Computed values

| compound | system | functional | remark | result |
|---|---|---|---|---|
| bare a-HfO2 | reaction [C6H6N]* + Ru(tmm)(CO)3 → [C6H6N]Ru(tmm)(CO)2* + CO (Ru(tmm)(CO)3 = tricarbonyl(trimethylenemethane)ruthenium) at a full inhibitor layer of aniline (bound by aniline → C6H6N* + H*; 1.7 per nm²), less one molecule per cell,, 1.19 nm² supercell | r2SCAN+rVV10 | not checked against measurements; an unconfirmed saddle; one patch of a glass that a learned potential made; the reference layer relaxed to a lower form | transition-state energy relative to the separated reactants 0.53 eV; energy barrier with respect to the adsorbed state 1.65 eV |
| amorphous SiO2 with 4.1 OH per nm² | reaction O-H* + CoCp(CO)2 → O-Co(CO)2* + CpH (CoCp(CO)2 = dicarbonyl(cyclopentadienyl)cobalt) at a full inhibitor layer of bis(dimethylamino)dimethylsilane (bound by SiMe2(NMe2)2 + H* → SiC4H12N* + C2H7N; 2.1 per nm²), 1.45 nm² cell, gas at 10 Pa | transition-state theory on HSE06-D3(BJ)//r2SCAN+rVV10 | not checked against measurements; one patch of a glass that a learned potential made; the slab has a lower form; with estimated vibrations | decadic logarithm of the rate coefficient in s⁻¹ for reaction out of the adsorbed state at 250 °C -10.3 |
| clean W(110) | reaction C8H18O3P* + H2 → OctPO3H2 + H* at a full inhibitor layer of octylphosphonic acid (bound by OctPO3H2 → PC8H18O3* + ½ H2; 5.4 per nm²), A = 1.48 nm², P = 10 Pa | transition-state theory on rev-vdW-DF2//r2SCAN+rVV10 | r2SCAN+rVV10 missed its lab check on layers' densities and losses; the loss may only thin the layer | log10(r_net / s⁻¹) per site at 150 °C, competing reactions neglected -17.6; log10(r_net / s⁻¹) per site at 250 °C, competing reactions neglected -11.6; log10(r_net / s⁻¹) per site at 350 °C, competing reactions neglected -7.6; log10(r_net / s⁻¹) per site at 450 °C, competing reactions neglected -4.9 |
| clean TiN (100) facet | reaction MoCl5 → MoCl4* + Cl* at a full inhibitor layer of p-toluidine (bound by toluidine → C7H8N* + ½ H2; 5.6 per nm²), less one molecule per cell,, 1.78 nm² supercell | optB88-vdW//r2SCAN+rVV10 | not checked against measurements | reaction energy from the separated reactants to the adsorbed products 0.18 eV |
| wz-CoO(0001) with 5.7 bridging OH nm⁻², as a model of the native oxide on cobalt | reaction O-H* + MoO2Cl2 → O-MoO2Cl* + HCl at a full inhibitor layer of 3-hexyne (bound by hexyne + H* → C6H11*; 2.8 per nm²), A = 1.40 nm², P = 10 Pa | transition-state theory on r2SCAN+rVV10 | not checked against measurements; a higher saddle may lie on the way; an unconfirmed saddle; with estimated vibrations | Arrhenius activation energy Ea with the adsorbed state as initial state, T = 400 °C 1.13 eV; log10 of the prefactor of the reaction from the adsorbed state in s⁻¹ at 400 °C 12.0; decadic logarithm of the rate coefficient in s⁻¹ for reaction out of the adsorbed state at 400 °C 3.5; lg of the reactive collision probability at the surface at 400 °C -10.3 |
| amorphous MoO3 with 4.1 OH per nm² (a model of molybdenum's native oxide), carrying the product of O-H* + MoCl5 → O-MoCl4* + HCl (with that O pulled off the surface) | reaction MoOCl4* + H2 → MoHOCl3* + HCl, 1.46 nm² supercell | optB88-vdW//r2SCAN+rVV10 | not checked against measurements; one patch of a glass that a learned potential made; the precursor's own reaction is doubtful | net reaction energy with reactants and products at infinite separation 0.85 eV |
| bare Ru(0001) | reaction [C7H18NSi]* + Ru(EtCp)2 → EtCp* + [C7H18NSi]Ru(EtCp)* (Ru(EtCp)2 = bis(ethylcyclopentadienyl)ruthenium) at a full inhibitor layer of (diethylamino)trimethylsilane (bound by SiMe3(NEt2) → SiC7H18N* + ½ H2; 1.9 per nm²), 1.57 nm² cell, gas at 10 Pa | transition-state theory on rev-vdW-DF2//r2SCAN+rVV10 | not checked against measurements; from a constrained structure, not a true saddle; the final products' energy is unknown; with estimated vibrations | log10(r_net / s⁻¹) per site at 150 °C, competing reactions neglected -54.8; log10(r_net / s⁻¹) per site at 250 °C, competing reactions neglected -44.6; log10(r_net / s⁻¹) per site at 350 °C, competing reactions neglected -37.7 |
| bare a-Al2O3 | reaction Ru(tmm)(CO)3 → Ru(tmm)(CO)2* + CO (Ru(tmm)(CO)3 = tricarbonyl(trimethylenemethane)ruthenium) at a full inhibitor layer of aniline (bound by aniline → C6H6N* + H*; 2.7 per nm²), less one molecule per cell,, 1.11 nm² supercell | rev-vdW-DF2//r2SCAN+rVV10 | not checked against measurements; an unconfirmed saddle; one patch of a glass that a learned potential made | transition-state energy relative to the separated reactants 1.27 eV; energy barrier with respect to the adsorbed state 2.13 eV; TS energy on the inhibited surface relative to that on the uninhibited surface, each at its best site 1.07 eV |
| clean Cu(111) | reaction Si(OH)(OtBu)3 → C12H27O4Si* + H* (by C-H scission; Si(OH)(OtBu)3 = tris(tert-butoxy)(hydroxy)silane), 1.48 nm² supercell | r2SCAN+rVV10 | this method missed its lab check on barriers | energy barrier with respect to the adsorbed state 1.44 eV; transition-state energy relative to the separated reactants 0.14 eV |
| a-Si3N4 surface bearing 4.3 NH2 groups and 4.3 NH groups per nm² | reaction N-H* + Ru(EtCp)2 → N-Ru(EtCp)* + EtCpH (Ru(EtCp)2 = bis(ethylcyclopentadienyl)ruthenium) at a full inhibitor layer of (3-aminopropyl)triethoxysilane (bound by APTES → SiC9H22NO3* + H*; 1.7 per nm²), less one molecule per cell,, 1.16 nm² supercell | ωB97M-V//r2SCAN+rVV10 | not checked against measurements; its edge-sharing tetrahedra may be unusually reactive; one patch of a glass that a learned potential made; the slab has a lower form | reaction energy from the separated reactants to the adsorbed products 1.15 eV |
| hydroxylated hexagonal La2O3(0001), with 10.0 OH per nm² | reaction Ru(dmbd)(CO)3 → Ru(dmbd)(CO)2* + CO (Ru(dmbd)(CO)3 = tricarbonyl(2,3-dimethylbutadiene)ruthenium), 1.20 nm² cell | optB88-vdW//r2SCAN+rVV10 | r2SCAN+rVV10 missed its lab check on barriers; a lower path may exist; the slab has a lower form; the surface has many forms, and lower ones may exist | energy barrier with respect to the adsorbed state 1.35 eV; transition-state energy relative to the separated reactants 0.45 eV |
| clean Co(0001) | bis(tert-butylimido)bis(dimethylamido)molybdenum adsorbed, 1.47 nm² supercell | transition-state theory on rev-vdW-DF2//r2SCAN+rVV10 | this method missed its lab check on desorption | Arrhenius activation energy Ea,des for desorption of the intact molecule, T = 250 °C 2.15 eV; common logarithm of k_des in s⁻¹ for the molecularly adsorbed species leaving intact at 150 °C -2.5; common logarithm of k_des in s⁻¹ for the molecularly adsorbed species leaving intact at 250 °C 2.5; common logarithm of k_des in s⁻¹ for the molecularly adsorbed species leaving intact at 350 °C 5.8; common logarithm of k_des in s⁻¹ for the molecularly adsorbed species leaving intact at 450 °C 8.1 |
| bare TiC(100) | reaction HfCp(NMe2)3 → Hf(C5H5)(NMe2)2* + NMe2* (HfCp(NMe2)3 = (cyclopentadienyl)tris(dimethylamido)hafnium), 1.21 nm² cell, gas at 10 Pa | transition-state theory on r2SCAN+rVV10 | this method missed its lab check on sticking probabilities; a higher saddle may lie on the way; crowded by its periodic images; the saddle covers only part of the step; the saddle may be that of another motion | Arrhenius activation energy Ea with the adsorbed state as initial state, T = 250 °C 0.43 eV; log10 of the prefactor of the reaction from the adsorbed state in s⁻¹ at 250 °C 12.8; decadic logarithm of the rate coefficient in s⁻¹ for reaction out of the adsorbed state at 250 °C 8.6; base-10 logarithm of the reverse rate coefficient in s⁻¹ at 250 °C 5.8; log10 of the forward rate per site in s⁻¹ at 250 °C, ignoring the reverse reaction 3.8 |
| disordered RuO2 layer on Ru(0001), with 3.8 OH per nm² (a model of ruthenium's native oxide) | reaction C3H9OSi* + H2O → C3H10OSi + OH* at a full inhibitor layer of (dimethylamino)trimethylsilane (bound by SiMe3(NMe2) + H* → SiC3H9* + C2H7N; 2.5 per nm²), 1.57 nm² cell, gas at 10 Pa | transition-state theory on r2SCAN+rVV10 | this method missed its lab check on layers' densities and losses; a higher saddle may lie on the way; one patch of a glass that a learned potential made | Arrhenius activation energy Ea with the adsorbed state as initial state, T = 250 °C 1.14 eV; log10 of the prefactor of the reaction from the adsorbed state in s⁻¹ at 250 °C 12.9; decadic logarithm of the rate coefficient in s⁻¹ for reaction out of the adsorbed state at 250 °C 1.9; lg of the reactive collision probability at the surface at 250 °C -6.9 |